Compound	System	Functional	Remark	Result
bare Co(0001)	(1-ethyl-1,4-cyclohexadiene)(ethylbenzene)ruthenium adsorbed, 1.47 nm² cell, gas at 10 Pa	transition-state theory on rev-vdW-DF2//r2SCAN+rVV10	this method missed its lab check on desorption; the adsorbed molecule has a nearly broken bond	log10(equilibrium coverage) of the molecularly adsorbed species at 250 °C, as a fraction of sites and with reactions neglected 0.0
clean (111) facet of Pt	reaction MoCl5 → MoCl4* + Cl* at a full inhibitor layer of butanal (bound by butanal → C4H7O* + ½ H2; 5.4 per nm²), supercell area of 1.67 nm²	optB88-vdW//r2SCAN+rVV10	not checked against measurements; the adsorbed precursor is ionized, so this holds only at about one per cell; the inhibitors move aside, over an unknown barrier; the reference layer relaxed to a lower form	activation energy E_a referenced to the adsorbed state 1.87 eV
clean (110) facet of W	reaction HfCl4 → HfCl3* + Cl* at a full inhibitor layer of benzoic acid (bound by PhCOOH → C7H5O2* + ½ H2; 2.0 per nm²), 1.48 nm² slab cell, gas phase at 10 Pa	transition-state theory on r2SCAN+rVV10	not checked against measurements; from a constrained structure, not a true saddle; no saddle was found; the inhibitors move aside, over an unknown barrier; the product can fall back, so it assumes a further step that takes 1 s; with estimated vibrations	log10 of net reaction events per site per second at 150 °C, disregarding competing reactions -4.9; log10 of net reaction events per site per second at 250 °C, disregarding competing reactions -6.6; log10 of net reaction events per site per second at 350 °C, disregarding competing reactions -7.8
clean TiN (100) facet	(cyclopentadienyl)tris(dimethylamido)zirconium adsorbed on a full inhibitor layer of butanethiol (bound by BuSH → C4H9S* + ½ H2; 5.6 per nm²), supercell area of 1.78 nm²	transition-state theory on optB88-vdW//r2SCAN+rVV10	not checked against measurements; the reference layer relaxed to a lower form; with estimated vibrations	lg(k_des/s⁻¹), molecular desorption, T = 150 °C 11.3; lg(k_des/s⁻¹), molecular desorption, T = 250 °C 12.8